Simulation summary

Hg3S2Te (C2), P1 order with 13% unlike pairs / PBE+D3(BJ) / electron effective mass 0.52 m0